Task: estimate the r²SCAN result for Cu₂InScO₄ (C2/m, #12).
Answer: mean distance between the scandium site and the 6 closest atoms 2.128 Å